r²SCAN gives Y₂CoGa₄Ge₂ [I4/mmm] an electrons per atom (filled shells, Ga 4p) of 2.0, a band centre from the Fermi level (filled shells, Ga 4p) of -4.17 eV, an electrons per atom (filled shells, Ge 4s) of 1.3, a band centre from the Fermi level (filled shells, Ge 4s) of -8.63 eV, an electrons per atom (filled shells, Ge 4p) of 2.9 and a band centre from the Fermi level (filled shells, Ge 4p) of -2.77 eV.

r2SCAN+rVV10 gives Tl3BeCl5 [I4/mcm] an electrons per atom (filled shells, Tl 6s) of 1.9, a band centre from the valence band top (filled shells, Tl 6s) of -2.99 eV, an electrons per atom (filled shells, Tl 6p) of 0.7, an electrons per atom (filled shells, Cl 3p) of 5.4 and a band centre from the valence band top (filled shells, Cl 3p) of -2.08 eV.

r²SCAN predicts that Sc₄CoGe₈ [Pmm2] has an electrons per atom (filled shells, Ge 4p) of 2.8 and a band centre from the Fermi level (filled shells, Ge 4p) of -3.27 eV.

r2SCAN+U+rVV10 predicts that Ti₂I₂BrCl [Pmn2₁] has an electrons per atom (filled shells, Cl 3p) of 5.5 and a band centre from the valence band top (filled shells, Cl 3p) of -4.50 eV.

r2SCAN+rVV10 gives TlIn4Cl5 [I4/m] an electrons per atom (filled shells, Tl 6s) of 1.9, a band centre from the valence band top (filled shells, Tl 6s) of -4.65 eV, an electrons per atom (filled shells, Tl 6p) of 0.8, an electrons per atom (filled shells, In 5s) of 1.9, a band centre from the valence band top (filled shells, In 5s) of -2.83 eV and an electrons per atom (filled shells, In 5p) of 0.8.

r²SCAN gives NaPdInF₆ [P3̄1c] an electrons per atom (filled shells, Pd 4d) of 8.3, a band centre from the valence band top (filled shells, Pd 4d) of -1.43 eV, an electrons per atom (filled shells, In 5s) of 0.4, a band centre from the valence band top (filled shells, In 5s) of -5.84 eV, an electrons per atom (filled shells, In 5p) of 0.5 and a band centre from the valence band top (filled shells, In 5p) of -4.35 eV.

r²SCAN gives La₆Ga₂N [C2/m] an electrons per atom (filled shells, Ga 4p) of 2.2, a band centre from the Fermi level (filled shells, Ga 4p) of -1.29 eV, an electrons per atom (filled shells, N 2p) of 3.7 and a band centre from the Fermi level (filled shells, N 2p) of -3.77 eV.

r²SCAN gives γ-ZrH [P42/mmc] an electrons per atom (filled shells, Zr 4d) of 3.1, a band centre from the Fermi level (filled shells, Zr 4d) of -2.00 eV, an electrons per atom (filled shells, H 1s) of 1.1 and a band centre from the Fermi level (filled shells, H 1s) of -6.15 eV.

r²SCAN gives Ba2CaCrN4 [Pmmn] an electrons per atom (filled shells, Ba 5p) of 5.9, a band centre from the valence band top (filled shells, Ba 5p) of -12.31 eV, an electrons per atom (filled shells, Cr 3d) of 4.3, a band centre from the valence band top (filled shells, Cr 3d) of -3.47 eV, an electrons per atom (filled shells, N 2p) of 4.3 and a band centre from the valence band top (filled shells, N 2p) of -2.25 eV.

r2SCAN+U predicts that Ba₃MnNb₂O₉ [P3̄m1] has an electrons per atom (filled shells, Ba 5p) of 5.9, a band centre from the valence band top (filled shells, Ba 5p) of -11.80 eV, an electrons per atom (filled shells, Mn 3d) of 5.2, a band centre from the valence band top (filled shells, Mn 3d) of -2.33 eV, an electrons per atom (filled shells, Nb 4d) of 2.6 and a band centre from the valence band top (filled shells, Nb 4d) of -4.65 eV.

r²SCAN gives CrAu₁₄Sn [Amm2] an electrons per atom (filled shells, Cr 3d) of 5.0, a band centre from the Fermi level (filled shells, Cr 3d) of -1.67 eV, an electrons per atom (filled shells, Au 5d) of 9.8, a band centre from the Fermi level (filled shells, Au 5d) of -4.39 eV, an electrons per atom (filled shells, Sn 5s) of 1.6 and a band centre from the Fermi level (filled shells, Sn 5s) of -7.72 eV.

r²SCAN predicts that Cd3SeF4 [Cc] has an electrons per atom (filled shells, Cd 4d) of 10, a band centre from the valence band top (filled shells, Cd 4d) of -6.49 eV, an electrons per atom (filled shells, Se 4p) of 5.1, a band centre from the valence band top (filled shells, Se 4p) of -0.81 eV, an electrons per atom (filled shells, F 2p) of 5.8 and a band centre from the valence band top (filled shells, F 2p) of -3.16 eV.

r²SCAN predicts that Sc₂MnZnC [P4/mmm] has an electrons per atom (filled shells, Sc 3d) of 2.0, a band centre from the Fermi level (filled shells, Sc 3d) of -2.01 eV, an electrons per atom (filled shells, Mn 3d) of 5.6, a band centre from the Fermi level (filled shells, Mn 3d) of -2.95 eV, an electrons per atom (filled shells, Zn 3d) of 9.9 and a band centre from the Fermi level (filled shells, Zn 3d) of -7.05 eV.

r²SCAN gives Ti₄CoGa [P4/mcc] an electrons per atom (filled shells, Ga 4p) of 2.7 and a band centre from the Fermi level (filled shells, Ga 4p) of -2.59 eV.

r²SCAN predicts that FeNiCu2 [R3m] has an electrons per atom (filled shells, Fe 3d) of 6.7, a band centre from the Fermi level (filled shells, Fe 3d) of -2.89 eV, an electrons per atom (filled shells, Ni 3d) of 8.8, a band centre from the Fermi level (filled shells, Ni 3d) of -2.17 eV, an electrons per atom (filled shells, Cu 3d) of 9.8 and a band centre from the Fermi level (filled shells, Cu 3d) of -3.09 eV.

r2SCAN+rVV10 predicts that Tl₂PtBrCl₅ [I4mm] has an electrons per atom (filled shells, Tl 6s) of 2.0, a band centre from the valence band top (filled shells, Tl 6s) of -2.77 eV, an electrons per atom (filled shells, Tl 6p) of 0.7, an electrons per atom (filled shells, Pt 5d) of 8.0, a band centre from the valence band top (filled shells, Pt 5d) of -3.58 eV and an electrons per atom (filled shells, Br 4p) of 5.2.